Calculated properties

At the r²SCAN+rVV10//rev-vdW-DF2 level, an adlayer of atomic H on Si-terminated C49-TiSi2(021) (axes a < c < b) (1.36 nm² cell) (remark: not checked against measurements) shows an integral formation energy per adsorbate at 0.7 nm⁻², referred to gaseous H2 of -0.52 eV, an integral formation energy per adsorbate at 2.2 nm⁻², referred to gaseous H2 of -0.49 eV, an integral formation energy per adsorbate at 3.7 nm⁻², referred to gaseous H2 of -0.46 eV, an integral formation energy per adsorbate at 11.1 nm⁻², referred to gaseous H2 of -0.28 eV, an integral formation energy per adsorbate at 13.3 nm⁻², referred to gaseous H2 of -0.27 eV and an integral formation energy per adsorbate at 14.7 nm⁻², referred to gaseous H2 of -0.26 eV.
According to RPBE//rev-vdW-DF2, layer of O adatoms on the Si-terminated (10-12) surface of TaSi2 (1.53 nm² cell) (remark: not checked against measurements) has an integral formation energy per adsorbate at 0.7 nm⁻², referred to gaseous O2 of -3.37 eV and an integral formation energy per adsorbate at 2.0 nm⁻², referred to gaseous O2 of -3.33 eV.
At the r²SCAN+rVV10//rev-vdW-DF2 level, an adsorbed layer of OH on Si-terminated NbSi2(10-12) (1.53 nm² cell) (remark: not checked against measurements; the surface itself rearranges; at best metastable in rev-vdW-DF2; lies above a mixture of thinner and denser layers in rev-vdW-DF2; may be far too high, as forms that rebuild the surface were set aside) shows a mean energy of formation per adsorbate from H2O(g) and H2(g) at 15.6 per nm² of -1.03 eV.
At the optB88-vdW//rev-vdW-DF2 level, the CH(ads) layer on Mo2N(001) (β phase, Mo/N-term.) (1.08 nm² cell) (remark: not checked against measurements; the surface itself rearranges; lies above a mixture of thinner and denser layers in rev-vdW-DF2) shows a mean energy of formation per adsorbate from CH4(g) and H2(g) at 9.3 per nm² of 1.36 eV.
At the RPBE//rev-vdW-DF2 level, layer of N adatoms on the Si-terminated (110) surface of Mo5Si3 (1.01 nm² cell) (remark: not checked against measurements; lies above a mixture of thinner and denser layers in rev-vdW-DF2) shows an integral formation energy per adsorbate at 4.0 nm⁻², referred to gaseous N2 of -0.36 eV, an integral formation energy per adsorbate at 6.0 nm⁻², referred to gaseous N2 of -0.26 eV and an integral formation energy per adsorbate at 8.0 nm⁻², referred to gaseous N2 of -0.17 eV.
At the r²SCAN+rVV10//rev-vdW-DF2 level, atomic N overlayer on the Hf-N co-terminated (100) face of HfN (1.03 nm² cell) (remark: not checked against measurements; the surface itself rearranges; the program warned about an electronic state; may be far too high, as forms that rebuild the surface were set aside) shows an integral formation energy per adsorbate at 5.8 nm⁻², referred to gaseous N2 of 0.18 eV, an integral formation energy per adsorbate at 7.8 nm⁻², referred to gaseous N2 of 0.26 eV and an integral formation energy per adsorbate at 9.7 nm⁻², referred to gaseous N2 of 0.29 eV.
According to RPBE//rev-vdW-DF2, CN-covered Si-terminated MnP-type RhSi(011) (cell setting b < a < c) (1.58 nm² cell) (remark: not checked against measurements; the surface itself rearranges; at best metastable in rev-vdW-DF2) has a ΔEf per adsorbate at θ = 11.4 nm⁻² (ref. CH4(g), NH3(g), H2(g)) of 3.61 eV.
At the r²SCAN+rVV10//rev-vdW-DF2 level, layer of H adatoms on the Al-terminated (100) surface of RuAl (1.07 nm² cell) (remark: not checked against measurements; lies above a mixture of thinner and denser layers in rev-vdW-DF2) shows an integral formation energy per adsorbate at 3.7 nm⁻², referred to gaseous H2 of -0.21 eV, an integral formation energy per adsorbate at 7.4 nm⁻², referred to gaseous H2 of -0.23 eV, an integral formation energy per adsorbate at 11.2 nm⁻², referred to gaseous H2 of -0.26 eV and an integral formation energy per adsorbate at 14.9 nm⁻², referred to gaseous H2 of -0.26 eV.